Calculations on InSrB₂O₆ in R3̄ with GGA-PBEsol yield a lowest ω_opt(Γ) (< 0 if imaginary) of 110.7 cm-1. With HSE, we obtain for PtTi₂ in I4/mmm a calculated electronic band gap of 0.00 eV. With MACE-MPA-0+D3(BJ) (machine-learned potential), we obtain for AlBiCaO₄ in C2/m an ω_max(Γ) of the simulation cell of 752.0 cm-1. With SevenNet-0 (machine-learned potential), we obtain for TiTaC in P31m a compression modulus of 223 GPa.